* Nb3V3Pt2 in R32, (10-10) face, d_slab = 4.0 Å: vdW-DF (remark: doubtful: it includes the strain energy of another functional's geometry) E_surf 2.45 J/m²
* K2HgCl4 in C2/m, (010) face, d_slab = 8.3 Å: r2SCAN meta-GGA E_surf 0.20 J/m²
* SrPtO3 in Cmcm, (110) surface, 9.2 Å film: MACE-MPA-0 (machine-learned potential) E_surf 1.24 J/m²
* calcium peroxide (CaO2) in Pna2_1, (010) face, d_slab = 7.2 Å: TM (remark: doubtful: it includes the strain energy of another functional's geometry) E_surf 1.37 J/m²
* Sc3Ru3BP2 in P-62m, (10-10) face, d_slab = 11.3 Å: r2SCAN meta-GGA E_surf 2.18 J/m²
* LiCdInSe3 in Cm, (010) face, d_slab = 10.5 Å: r2SCAN meta-GGA E_surf 0.40 J/m²
* FrZnI3 in Cmc2_1, (010) face, d_slab = 7.4 Å: PET-MAD-S 1.6+D3(BJ) (machine-learned potential) E_surf 0.16 J/m²
* 6R-calcium disilicide, (11-20) face, d_slab = 3.9 Å: r2SCAN meta-GGA E_surf 0.91 J/m²
* Al2Si2O7 in P21/c, (010) surface, 4.7 Å film: N12-SX (remark: doubtful: it includes the strain energy of another functional's geometry) E_surf 0.90 J/m²
* WMoGe2Si2 in Amm2, (010) face, d_slab = 9.2 Å: HSE06 hybrid DFT (remark: doubtful: it includes the strain energy of another functional's geometry) E_surf 2.27 J/m²
* Fe2Al in I4/mmm, (100) face, d_slab = 4.3 Å: DFT (PBEsol) E_surf 2.65 J/m²
* IrNi5Zn6 in Cmmm, (010) face, d_slab = 12.2 Å: DFT-LDA (remark: doubtful: it includes the strain energy of another functional's geometry) E_surf 2.53 J/m²
* Nb4B2SnGe in P-6m2, (11-20) surface, 4.9 Å film: HSE06 hybrid DFT (remark: doubtful: it includes the strain energy of another functional's geometry) E_surf 2.59 J/m²
* PdCo3SiGe3 in Cm, (010) face, d_slab = 8.9 Å: HSE12s (remark: doubtful: it includes the strain energy of another functional's geometry) E_surf 1.58 J/m²
* Mg5Y in P4/mmm, (101) surface, 6.7 Å film: DFT (PBEsol) E_surf 0.92 J/m²
* Ga2Al2NP3 in Cm, (010) surface, 3.7 Å film: HSE06 hybrid DFT E_surf 0.60 J/m²
* Ti2MoCu in Fm-3m, (110) face, d_slab = 4.3 Å: EAM (force field) E_surf 1.60 J/m²
* CmCl3 in P6_3/m, (0001) face, d_slab = 4.1 Å: HSE06 hybrid DFT (remark: doubtful: it includes the strain energy of another functional's geometry) E_surf 0.02 J/m²
* Al2SSe2 in Imm2, (100) face, d_slab = 11.4 Å: DFT (PBEsol) E_surf 0.49 J/m²
* hafnium germanate (HfGeO4) in Cmmm, (010) face, d_slab = 9.9 Å: r2SCAN meta-GGA E_surf 1.52 J/m²
* RuIr in P-6m2, (11-20) face, d_slab = 6.8 Å: HSE06 hybrid DFT (remark: doubtful: it includes the strain energy of another functional's geometry) E_surf 3.58 J/m²
* Rh2In5 in C2/m, (100) face, d_slab = 13.2 Å: HSE06 hybrid DFT (remark: doubtful: it includes the strain energy of another functional's geometry) E_surf 1.05 J/m²
* ScSH in P-6m2, (11-20) surface, 5.2 Å film: PET-OMAD-S (machine-learned potential) E_surf 1.50 J/m²
* Ba5AgZn4 in P4/mmm, (110) face, d_slab = 8.5 Å: DFT-LDA (remark: doubtful: it includes the strain energy of another functional's geometry) E_surf 0.74 J/m²
* rhombohedral gallium trifluoride, (10-10) face, d_slab = 5.8 Å: HSE06 hybrid DFT E_surf 0.67 J/m²
* YFeAl4 in Pmma, (001) face, d_slab = 20.0 Å: r2SCAN meta-GGA E_surf 1.47 J/m²
* barium tellurate (BaTeO4) in P2_1/c, (001) face, d_slab = 6.8 Å: PBEsol+D3(BJ) (remark: doubtful: it includes the strain energy of another functional's geometry) E_surf 0.72 J/m²
* Zr2CrN3 in Immm, (010) face, d_slab = 6.7 Å: PET-OMat-S (machine-learned potential) E_surf 0.97 J/m²
* In4GaP5 in I-4, (100) face, d_slab = 18.3 Å: HSE06 hybrid DFT E_surf 1.04 J/m²
* LaNi4Ge2 in I4/mcm, (101) face, d_slab = 5.2 Å: DFT (PBEsol) E_surf 1.44 J/m²
* MoCr in Pm-3m, (110) face, d_slab = 6.3 Å: HSE12s (remark: doubtful: it includes the strain energy of another functional's geometry) E_surf 3.71 J/m²
* MgRuGa in Amm2, (100) face, d_slab = 6.3 Å: DFT-LDA (remark: doubtful: it includes the strain energy of another functional's geometry) E_surf 1.57 J/m²